According to transition-state theory on r²SCAN+rVV10, the reaction [C5H6O2]H* + Ru(EtCp)(dmpd) → [C5H6O2]Ru(EtCp)* + Hdmpd (Ru(EtCp)(dmpd) = (2,4-dimethylpentadienyl)(ethylcyclopentadienyl)ruthenium) at a full inhibitor layer of acetylacetone (enol) (bound by Hacac → C5H7O2* + ½ H2; 2.5 per nm²), less one molecule per cell, on Ru (0001), bare (1.57 nm² periodic slab, gas held at 10 Pa) (remark: not checked against measurements; the product can fall back, so it assumes a further step that takes 1 s; with estimated vibrations) has a log₁₀ of the net reaction rate per surface site (s⁻¹) at 150 °C, side reactions ignored of -18.7, a log₁₀ of the net reaction rate per surface site (s⁻¹) at 250 °C, side reactions ignored of -17.4 and a log₁₀ of the net reaction rate per surface site (s⁻¹) at 350 °C, side reactions ignored of -14.7.
At the transition-state theory on ωB97M-V//r²SCAN+rVV10 level, the reaction [C4H10N]* + MoO2Cl2 → Cl* + [C4H10N]MoO2Cl at a full inhibitor layer of butylamine (bound by BuNH2 + OH* → C4H10N* + H2O; 3.6 per nm²) on amorphous Al2O3 film surface with an areal OH density of 7.2/nm² (1.11 nm² periodic slab, gas held at 10 Pa) (remark: not checked against measurements; from a constrained structure, not a true saddle; one patch of a glass that a learned potential made; the separated products may be too high; the slab has a lower form; with estimated vibrations) shows a log₁₀ of the net reaction rate per surface site (s⁻¹) at 250 °C, side reactions ignored of -5.0, a log₁₀ of the net reaction rate per surface site (s⁻¹) at 400 °C, side reactions ignored of -4.1 and a log₁₀ of the net reaction rate per surface site (s⁻¹) at 550 °C, side reactions ignored of -3.4.
At the transition-state theory on HSE06-D3(BJ)//r²SCAN+rVV10 level, the reaction MoCl5 → MoCl4* + Cl* on amorphous SiO2 film surface with an areal OH density of 4.1/nm² (1.45 nm² periodic slab, gas held at 10 Pa) (remark: r2SCAN+rVV10 missed its lab check on sticking probabilities; one patch of a glass that a learned potential made; the slab has a lower form; with estimated vibrations) shows a log₁₀ of the net reaction rate per surface site (s⁻¹) at 150 °C, side reactions ignored of -24.2, a log₁₀ of the net reaction rate per surface site (s⁻¹) at 250 °C, side reactions ignored of -19.7, a log₁₀ of the net reaction rate per surface site (s⁻¹) at 350 °C, side reactions ignored of -16.6 and a log₁₀ of the net reaction rate per surface site (s⁻¹) at 450 °C, side reactions ignored of -14.4.
At the transition-state theory on rev-vdW-DF2//r²SCAN+rVV10 level, the reaction N-H* + Ru(PhEt)(Et-chd) → N-Ru(Et-chd)(PhEt·H)* (Ru(PhEt)(Et-chd) = (1-ethyl-1,4-cyclohexadiene)(ethylbenzene)ruthenium) at a full inhibitor layer of acetic acid (bound by AcOH + NH2* → C2H3O2* + NH3; 4.3 per nm²) on NH2/NH-terminated amorphous Si3N4 (4.3 NH2/nm², 4.3 NH/nm²) (1.16 nm² periodic slab, gas held at 10 Pa) (remark: not checked against measurements; crowded by its periodic images; its edge-sharing tetrahedra may be unusually reactive; one patch of a glass that a learned potential made; the product can fall back, so it assumes a further step that takes 1 s; the slab has a lower form; with estimated vibrations) shows a log₁₀ of the net reaction rate per surface site (s⁻¹) at 150 °C, side reactions ignored of -41.0, a log₁₀ of the net reaction rate per surface site (s⁻¹) at 250 °C, side reactions ignored of -36.2 and a log₁₀ of the net reaction rate per surface site (s⁻¹) at 350 °C, side reactions ignored of -32.9.
At the transition-state theory on r²SCAN+rVV10 level, the reaction [C4H10O3P]H* + MoCl5 → [C4H10O3P]MoCl4* + HCl at a full inhibitor layer of butylphosphonic acid (bound by BuPO3H2 + OH* → PC4H10O3* + H2O; 3.3 per nm²) on amorphous HfO2 film surface with an areal OH density of 6.7/nm² (1.19 nm² periodic slab, gas held at 10 Pa) (remark: not checked against measurements; an unconfirmed saddle; one patch of a glass that a learned potential made; the separated products may be too high; with estimated vibrations) shows a log₁₀ of the net reaction rate per surface site (s⁻¹) at 250 °C, side reactions ignored of -3.5, a log₁₀ of the net reaction rate per surface site (s⁻¹) at 400 °C, side reactions ignored of -2.8 and a log₁₀ of the net reaction rate per surface site (s⁻¹) at 550 °C, side reactions ignored of -2.3.
According to transition-state theory on rev-vdW-DF2//r²SCAN+rVV10, the reaction MoCl5 → MoCl4* + Cl* at a full inhibitor layer of benzotriazole (bound by benzotriazole → C6H5N3*; 2.0 per nm²), less one molecule per cell, on Mo (110), bare (1.54 nm² periodic slab, gas held at 10 Pa) (remark: not checked against measurements; an upper limit; other bonds change too; with estimated vibrations) has a log₁₀ of the net reaction rate per surface site (s⁻¹) at 250 °C, side reactions ignored of 4.1, a log₁₀ of the net reaction rate per surface site (s⁻¹) at 400 °C, side reactions ignored of 4.1 and a log₁₀ of the net reaction rate per surface site (s⁻¹) at 550 °C, side reactions ignored of 4.0.
According to transition-state theory on r²SCAN+rVV10, the reaction MoCl5 → MoCl4* + Cl* at a full inhibitor layer of 1,3-dimethylimidazol-2-ylidene (bound by IMe → C5H7N2* + ½ H2; 3.4 per nm²), less one molecule per cell, on W (110), bare (1.48 nm² periodic slab, gas held at 10 Pa) (remark: not checked against measurements; an unconfirmed saddle; with estimated vibrations) has a log₁₀ of the net reaction rate per surface site (s⁻¹) at 250 °C, side reactions ignored of 4.1, a log₁₀ of the net reaction rate per surface site (s⁻¹) at 400 °C, side reactions ignored of 4.1 and a log₁₀ of the net reaction rate per surface site (s⁻¹) at 550 °C, side reactions ignored of 4.0.
At the transition-state theory on r²SCAN+rVV10 level, the reaction [C2H3O2]* + Ru(EtCp)2 → EtCp* + [C2H3O2]Ru(EtCp)* (Ru(EtCp)2 = bis(ethylcyclopentadienyl)ruthenium) at a full inhibitor layer of acetic acid (bound by AcOH → C2H3O2* + ½ H2; 5.6 per nm²) on clean (100)-oriented TiN surface (1.78 nm² periodic slab, gas held at 10 Pa) (remark: not checked against measurements; from a constrained structure, not a true saddle; the final products' energy is unknown; with estimated vibrations) shows a log₁₀ of the net reaction rate per surface site (s⁻¹) at 150 °C, side reactions ignored of -52.4, a log₁₀ of the net reaction rate per surface site (s⁻¹) at 250 °C, side reactions ignored of -42.6 and a log₁₀ of the net reaction rate per surface site (s⁻¹) at 350 °C, side reactions ignored of -35.8.
According to transition-state theory on r²SCAN+rVV10, the reaction Hf(NMe2)4 → C8H23HfN4* + H* (by C-H scission; Hf(NMe2)4 = tetrakis(dimethylamido)hafnium) at a full inhibitor layer of HCOOH (bound by HCOOH → CHO2* + ½ H2; 6.7 per nm²), less one molecule per cell, on Cu (111), bare (1.48 nm² periodic slab, gas held at 10 Pa) (remark: not checked against measurements; an unconfirmed saddle; assumes that the H is carried off; the inhibitors move aside, over an unknown barrier; with estimated vibrations) has a log₁₀ of the net reaction rate per surface site (s⁻¹) at 150 °C, side reactions ignored of 4.1, a log₁₀ of the net reaction rate per surface site (s⁻¹) at 250 °C, side reactions ignored of 4.1 and a log₁₀ of the net reaction rate per surface site (s⁻¹) at 350 °C, side reactions ignored of 3.7.
According to transition-state theory on optB88-vdW//r²SCAN+rVV10, the reaction C4H10O3P* + H2 → BuPO3H2 + H* at a full inhibitor layer of butylphosphonic acid (bound by BuPO3H2 + OH* → PC4H10O3* + H2O; 4.5 per nm²) on hydroxylated monoclinic ZrO2(-111) with 4.5 bridging OH nm⁻² (1.33 nm² periodic slab, gas held at 10 Pa) (remark: r2SCAN+rVV10 missed its lab check on layers' densities and losses; an unconfirmed saddle; other bonds change too; the reference surface relaxed to a lower form; the saddle may be that of another motion; with estimated vibrations) has a log₁₀ of the net reaction rate per surface site (s⁻¹) at 150 °C, side reactions ignored of -31.7, a log₁₀ of the net reaction rate per surface site (s⁻¹) at 250 °C, side reactions ignored of -24.0, a log₁₀ of the net reaction rate per surface site (s⁻¹) at 350 °C, side reactions ignored of -19.5 and a log₁₀ of the net reaction rate per surface site (s⁻¹) at 450 °C, side reactions ignored of -16.4.